Simulation summary

delta-molybdenum mononitride in P6₃mc, oxygen replacing nitrogen (site 2 of 2), site fraction 1/16 by PBE → density of states within about 0.4 eV of the Fermi level 0.375 states/eV per atom
Si₄GeC₃ in P3m1 by GFN1-xTB (tight binding) (remark: doubtful: the cell and its end members may not have kept one structure) → energy of mixing from SiC and SiGe in the P63mc structure 177.7 meV/atom
bismuth(III) oxide in R3̄c, (0001) slab, slab thickness = 4.6 Å by r2SCAN → electron affinity 2.53 eV
ordered HgSe₀.₄Te₀.₆ in C2, (100) slab, slab thickness = 5.1 Å by PBE (remark: doubtful: the cells may differ in a second way, such as a distortion that only some of them made, so their differences needn't come from the stated change) → ionization energy 5.37 eV